Simulation summary

Within rev-vdW-DF2, the band of the bend of SiH bonded to two Cl and Ge (the lower in wavenumber of 2 such; one mode per cell) at the reacting site after the step SiH2Cl2(g) → SiHCl2* + H* (at the two atoms of one dimer (bare Ge and bare Ge)) on clean Si(001)-2×1 (2.4 nm² cell) (remark: the product may have lower forms) is found to have a band position (harmonic approximation) of 701 cm⁻¹.

The N<sub>i</sub>–Al<sub>Ga</sub> pair in hexagonal gallium nitride (charge -1, C1 symmetry, local vibrational mode: the highest of 8) was studied in DFT (r2SCAN), where its harmonic wavenumber ν̃ equals 1071 cm⁻¹, its harmonic vibrational frequency with the defect's ¹⁴N replaced by ¹⁵N equals 1047 cm⁻¹ and its harmonic LVM frequency (¹⁵N instead of ¹⁴N on one atom 1.49 Å away from the defect nitrogen) equals 1062 cm⁻¹.

Ti on Hf's site next to interstitial N in monoclinic HfO2 (space group P21/c) (charge +3, C1 symmetry, local vibrational mode: the 2nd highest of 2) was studied in PBEsol at r²SCAN's lattice (remark: its lab check passed, but had no case like this; the structure may be metastable in r2SCAN; may lie within the host's longitudinal optical band), where its harmonic vibrational frequency (96-site supercell) equals 845 cm⁻¹.

Within PBEsol at r²SCAN's lattice, the H<sub>i</sub>–Nb<sub>Zr</sub> pair in monoclinic zirconium dioxide (charge 0, C1 symmetry, local vibrational mode: the 2nd highest of 3) is found to have a harmonic wavenumber ν̃ of 1156 cm⁻¹.

The band of the N-Si stretch of SiH3 bonded to N (mixed with the Si-N stretch of NH bonded to two Si; one mode per cell) at the reacting site after the step N-H* + SiH3(NiPr2) → N-SiH3* + HNiPr2 on β-Si<sub>3</sub>N<sub>4</sub>(0001) with 6.0 NH<sub>2</sub>/nm² and 6.0 NH/nm² (lateral cell size 1.5 nm²) was studied in r²SCAN+rVV10 (remark: such values missed their lab check in r2SCAN+rVV10; the product may have lower forms), where its band position (harmonic approximation) equals 967 cm⁻¹.

The band of the Si-H stretch of SiH3 bonded to O (the higher in wavenumber of 2 such; one mode per cell) at the reacting site before the step O-H* + O-SiH3* → (O)2SiH2* + H2 (earlier: SiH3(NiPr2) binds at O-H and loses NiPr2 as HNiPr2) on a-SiO<sub>2</sub> surface at a coverage of 4.1 OH/nm² (lateral cell size 1.5 nm²) was studied in rev-vdW-DF2 (remark: such values missed their lab check in r2SCAN+rVV10; one small patch, and a learned potential made the glass), where its band position (harmonic approximation) equals 2179 cm⁻¹.

The band of the bend of SiH bonded to three C (10 modes per cell) at the reacting site before the step Si-H* + MoO2Cl2 → Si-MoO2Cl* + HCl on hydrogen-terminated Si-face 4H-SiC(0001) surface (one H on each surface Si) (lateral cell size 1.0 nm²) was studied in rev-vdW-DF2, where its intensity-weighted mean harmonic frequency equals 754 cm⁻¹.

gaseous MnCl3⁺ (sextet, rearranged, cation of: manganese trichloride) was studied in ωB97X-D3(BJ), where its harmonic vibrational wavenumber (mode 1 of 6, in increasing order) equals 27 cm⁻¹, its harmonic vibrational wavenumber (mode 2 of 6, in increasing order) equals 43 cm⁻¹, its harmonic vibrational wavenumber (mode 3 of 6, in increasing order) equals 109 cm⁻¹, its harmonic vibrational wavenumber (mode 4 of 6, in increasing order) equals 183 cm⁻¹, its harmonic vibrational wavenumber (mode 5 of 6, in increasing order) equals 487 cm⁻¹ and its harmonic vibrational wavenumber (mode 6 of 6, in increasing order) equals 570 cm⁻¹.

Within DFT (r2SCAN), C on Al's site next to Ga on Al's site in alpha-Al2O3 (space group R-3c) (charge +1, C1 symmetry, local vibrational mode: the 2nd highest of 3) (remark: its lab check passed, but had no case like this) is found to have a harmonic wavenumber ν̃ of 1394 cm⁻¹ and a harmonic LVM frequency (defect carbon as ¹³C instead of ¹²C) of 1353 cm⁻¹.

Within rev-vdW-DF2, the band of the bend of GeH bonded to three Ge (4 modes per cell) at the reacting site before the step H2S(g) → SH* + H* (at two bonded surface atoms (bare Ge and bare Ge)) on Ge(110) with adsorbed H covering the rest of the surface (lateral cell size 1.4 nm²) is found to have an intensity-weighted mean harmonic frequency of 539 cm⁻¹.

Within HSE06 at r²SCAN's lattice, the H<sub>i</sub>–V<sub>Zr</sub> pair in ordered Hf<sub>0.5</sub>Zr<sub>0.5</sub>O<sub>2</sub> (space group Pc) (polar orthorhombic phase, Hf and Zr in alternate (001) planes, charge -3, C1 symmetry, local vibrational mode: the highest of 2, mainly a stretch of O-H) is found to have a harmonic wavenumber ν̃ of 3787 cm⁻¹.

gaseous SnHBr2⁻ (singlet, anion of: dibromohydridotin) was studied in ωB97X-D3(BJ), where its harmonic vibrational wavenumber (mode 1 of 6, in increasing order) equals 66 cm⁻¹, its harmonic vibrational wavenumber (mode 2 of 6, in increasing order) equals 196 cm⁻¹, its harmonic vibrational wavenumber (mode 3 of 6, in increasing order) equals 208 cm⁻¹, its harmonic vibrational wavenumber (mode 4 of 6, in increasing order) equals 547 cm⁻¹, its harmonic vibrational wavenumber (mode 5 of 6, in increasing order) equals 557 cm⁻¹ and its harmonic vibrational wavenumber (mode 6 of 6, in increasing order) equals 1663 cm⁻¹.

Within DFT-PBEsol, the band of the symmetric Si-H stretch of SiH2 bonded to Si (one mode per cell) at the reacting site after the step Si2H6(g) → Si2H5* + H* (at the two atoms of one dimer (bare Si and bare Si)) on clean Si0.75Ge0.25(001)-2×1 (lateral cell size 2.4 nm²) (remark: the product may have lower forms) is found to have a band position (harmonic approximation) of 2079 cm⁻¹.

The band of the bend of NH bonded to N and two Ru (the higher in wavenumber of 2 such; one mode per cell) at the reacting site after the step N2H4 → NHNH2* + H* (N2H4 dissociates at a bond to H) on clean Ru(0001) (lateral cell size 1.0 nm²) was studied in DFT-PBEsol (remark: such values missed their lab check in r2SCAN+rVV10; the product may have lower forms), where its band position (harmonic approximation) equals 1274 cm⁻¹.

Within DFT (r2SCAN), the H<sub>i</sub>–H<sub>i</sub> pair in cubic boron arsenide (space group F-43m) (charge 0, C3v symmetry, local vibrational mode: the 3rd highest of 6, a bend or wag of H across its bond to B, 2-fold degenerate) (remark: the cell may be too small) is found to have a harmonic wavenumber ν̃ of 1139 cm⁻¹, a harmonic frequency calculated in the 64-atom host supercell with one k-point of 1117 cm⁻¹ and a harmonic LVM frequency ω after D substitution of both H atoms in the defect of 818 cm⁻¹.